Simulation summary

* rhombohedral chromium(III) bromide: r2SCAN+D3 (remark: D3 may have made this false; the highest polar mode's) TO phonon at Γ 305 cm⁻¹
* lithium hydride (LiH) [Fm-3m]: PBE+D3 TO phonon at Γ 682 cm⁻¹; vs measured: zone-centre TO phonon = 584 cm⁻¹ (table mostly at 300 K)
* chalcopyrite ZnGeP2 [I-42d]: PBE (remark: the highest polar mode's) TO phonon at Γ 373 cm⁻¹
* rock-salt LiBr [Fm-3m]: r2SCAN0 TO phonon at Γ 158 cm⁻¹; vs measured: zone-centre TO phonon = 170.9 cm⁻¹ (300 K)